DFT results

Sc(MeCp)3 adsorbed on α-cristobalite SiO2(101) with 4.9 single silanols per nm², non-dissociative adsorption, θ = 0.61 nm⁻² | r²SCAN+rVV10 (remark: partly dissociated, with a bond stretched by over 18%) | shortest Sc-O bond length between adsorbate and surface: 2.38 Å | largest change in Sc-C bond length on adsorption: 1.218 Å | largest adsorption-induced change in C-C bond length: 0.012 Å